Formula, Space group, Case, Theory, Remark, Result
gaseous AsClBr, -, name: bromochloroarsenic, B2GP-PLYP-D3(BJ)//ωB97X-D3(BJ), not checked against measurements; a ground state's spin is unsure, adiabatic electron affinity 1.78 eV; first VDE of the corresponding monoanion 1.89 eV
"BPSG (Si28B6P4O75 model, Si:B:P = 14:3:2)", -, "reaction B-O + NH3 → B-NH2 + H-O of one molecule with one B-O bond, at one 1.37 Å bond picked for a low transition state, with the attacked B bonded to 3 O, and the leaving O to 1 B and 1 Si at an angle of 144° to the bond", rev-vdW-DF2 on r2SCAN+rVV10 geometries, not checked against measurements; the glass is a bond-switching model, initial-state energy (molecule next to the bond) referenced to the free gas and the bare glass -0.45 eV
Co(CO)3(NO) on clean Si(100)-p(2×2) with buckled dimers, -, "coverage 0.85 per nm², intact", r2SCAN+rVV10, -, d_min(Co_ads-Si_surf) 2.42 Å; d_min(C_ads-Si_surf) 1.99 Å; d_min(N_ads-Si_surf) 1.78 Å; d_min(O_ads-Si_surf) 1.72 Å; maximum adsorption-induced N–O bond length change 0.305 Å; maximum adsorption-induced Co–N bond length change 0.237 Å
the reactant complex of the gas-phase reaction HfCl4 + cyclo[OSiH2OSiH2] → Hf(OSiH2OSiH2Cl)Cl3, -, singlet; second reactant: a molecular model of a siloxane ring of two Si; surface modeled: silica, ωB97X-D3(BJ), -, distance between the Hf and Cl atoms whose bond is broken in the reaction 2.39 Å; Hf-Cl Mayer bond order (bond broken by the reaction) 0.96; distance between the Si and O atoms whose bond is broken in the reaction 1.72 Å; Si-O Mayer bond order (bond broken by the reaction) 0.82; Hf–O distance (bond formed in the reaction) 2.19 Å; Mayer bond order of the new Hf–O bond made by the reaction 0.41
α-aluminum(III) oxide, "R-3c, No. 167", "H_{i}–v_{Al} center, charge 0, spin 1, about C1 symmetry, nucleus: O with 3 Al at 1.87 to 1.96 Å, 2.98 Å from the atom with the most spin", HSE06, the ground state is unsure, spin-up minus spin-down p occupation in the atom's PAW sphere 0.636 electrons
amorphous In-Ga-Zn oxide (In:Ga:Zn = 2:1:1), -, "O atom (bonded to 2 In and 2 Zn; 3.03 Å from the defect) at an O vacancy (charge 0; the missing O was bonded to 2 In and 1 Ga; nearest metals Ga at 1.6 Å, In at 1.9 Å, In at 2.6 Å, Zn at 2.7 Å and Zn at 2.9 Å)", r²SCAN, not checked against measurements; a learned potential made the glass; with the core hole its sign may differ, O 1s BE shift (initial state only) vs. mean O BE of the defect-free film 0.17 eV; initial-state O 1s core-level binding energy shift relative to the same atom in the defect-free structure -0.05 eV
(111) surface of iridium with 25% of its fcc hollows occupied by oxygen in a 2×2 superstructure, -, "N atom (bonded to 2 C and Ta; N-C 1.45 to 1.46 Å, N-Ta 2.04 Å; one of 2 alike) of intact adsorbed Ta(NMe2)5, coverage 0.98 per nm²", r2SCAN ΔSCF on r2SCAN+rVV10 geometries, "not checked against measurements; at best metastable, as a reacted form is lower", "initial-state part of the N 1s shift (relative to N bonded to 2 C and Ta in gaseous Ta(NMe2)5, 1.45, 1.45 and 2.04 Å from its heavy neighbours, after adding the adsorbate-free surface's work function) 2.10 eV"
surface reaction Mo(acac)2(ads) + H(ads) → Mo(acac)(ads) + Hacac(ads) on Mo(321), -, "Hacac: acetylacetone (enol), acac: acetylacetonate", rev-vdW-DF2, this method missed its lab check; a much lower path may exist; DFT didn't follow the whole path, Ea relative to separately adsorbed reactants 2.54 eV